r2SCAN run on Rb5RuO4F2 [Amm2] finished: theoretical E_gap = 0.35 eV